At the DFT-r2SCAN level, Sc6N5 (C2/m) shows a density ρ of 4.09 g cm⁻³, a decomposition energy (negative if stable) of -18 meV per atom, a cohesive energy of 6.38 eV atom⁻¹ and a N(EF) of 0.20 per eV per atom.